Simulation summary

aqueous [Zn(NH3)(H2O)5]²⁺, octahedral, singlet
functional: ωB97M-V/SMD//B3LYP-D4 with no outer waters
Wiberg bond order of the Zn–NH3 bond: 0.19
lowest Wiberg index between zinc and an aqua ligand: 0.10
greatest Zn–O$_{w}$ Wiberg index among the water ligands: 0.11